Calculations on N at the Σ13 symmetric tilt grain boundary of hcp Ru with boundary plane (314̄0) and tilt axis [0001] (1 solute atom per 0.83 nm²) with r²SCAN (remark: not checked against measurements; the host has moments that may be an artifact) yield a ΔE_seg,FS from interstitial bulk Ru, minimum-energy site on either fracture surface, negative if bound of -2.70 eV.